Calculated properties

Task: estimate the r2SCAN+SOC result for Al substituting for Si (5-fold site) in ThCoSi3 [I4mm] (on 1 of 15 sublattice sites).
Answer: density of states N(E) averaged over approximately E_F ± 0.4 eV 0.355 states/eV per atom

Q: What does GGA-PBEsol give for Ti3VO8 [C222] (remark: doubtful)?
A: The density of states N(E) averaged over approximately E_F ± 0.4 eV is 0.283 states/eV per atom and the spin polarization near E_F is 85.08 %.

Task: estimate the revPBE result for Mn substituting for Fe (next to 4 Co, 4 Ni and 4 Pd) in Fe3CoPd4Ni4 [Pmm2] (doped with 16.7% manganese).
Answer: density of states N(E) averaged over approximately E_F ± 0.4 eV 0.791 states/eV per atom, spin polarization near E_F -55.94 %, cell spin magnetic moment 30.06 μ_B and largest on-site spin moment 3.269 μ_B

Q: What does r²SCAN give for a neutral vacant As site (8-fold site) in zirconium diarsenide [Pnma] (24 atoms per supercell)?
A: The density of states N(E) averaged over approximately E_F ± 0.4 eV is 0.212 states/eV per atom.

Q: What does GGA-PBE give for a neutral vacant Hf site (next to 2 C and 4 N) in Hf3ZrCN3 [I4mm] (32 atoms per supercell)?
A: The density of states N(E) averaged over approximately E_F ± 0.4 eV is 0.221 states/eV per atom.

Q: What does GGA-PBE give for Sn substituting for Sb in InAlNSb [R3m] (on 1 of 7 sublattice sites)?
A: The density of states N(E) averaged over approximately E_F ± 0.4 eV is 0.250 states/eV per atom.

Q: What does GGA-PBEsol give for a neutral vacant As site in LiMnAs [P4/nmm] (24 atoms per supercell) (remark: not the ground state)?
A: The density of states N(E) averaged over approximately E_F ± 0.4 eV is 0.639 states/eV per atom, the spin polarization near E_F is -27.26 %, the cell spin magnetic moment is 15.72 μ_B and the largest on-site spin moment is 2.575 μ_B.

Q: What does r²SCAN give for GaBNSb [Pmn2_1]?
A: The density of states N(E) averaged over approximately E_F ± 0.4 eV is 0.087 states/eV per atom.

Task: estimate the GGA-PBEsol result for substitutional As in A7 elemental antimony (doped with 6.25% arsenic) (remark: doubtful: the k-mesh, or the interpolation on it, may be too coarse).
Answer: density of states N(E) averaged over approximately E_F ± 0.4 eV 0.185 states/eV per atom

Task: estimate the GGA-PBE result for TiNb5CrWC4 [Pm].
Answer: density of states N(E) averaged over approximately E_F ± 0.4 eV 0.512 states/eV per atom

Q: What does GGA-PBE give for P substituting for C (site 3 of 6) in TaSi5C6 [P3m1] (on 1 of 24 sublattice sites)?
A: The density of states N(E) averaged over approximately E_F ± 0.4 eV is 0.195 states/eV per atom.

Q: What does GGA-PBEsol give for C substituting for N in TiMoN2 [P-3m1] (on 1 of 18 sublattice sites)?
A: The density of states N(E) averaged over approximately E_F ± 0.4 eV is 0.388 states/eV per atom.

Q: What does LDA give for neutral antisite Sc on the Ga sublattice in Sc3GaC [Pm-3m] (35 atoms per supercell)?
A: The density of states N(E) averaged over approximately E_F ± 0.4 eV is 0.605 states/eV per atom.

Q: What does GGA-PBE give for NbWSe3Te [P3m1] (remark: doubtful)?
A: The density of states N(E) averaged over approximately E_F ± 0.4 eV is 0.449 states/eV per atom.

Task: estimate the GGA-PBEsol result for Bi substituting for Sb in sudburyite (palladium monoantimonide) [P6_3/mmc] (on 1 of 16 sublattice sites).
Answer: density of states N(E) averaged over approximately E_F ± 0.4 eV 0.466 states/eV per atom

Task: estimate the r²SCAN result for Nb2W2Al11Zn [Immm] (pair arrangement: intermediate).
Answer: density of states N(E) averaged over approximately E_F ± 0.4 eV 0.230 states/eV per atom and defect–defect interaction energy (negative if attractive) 0.125 eV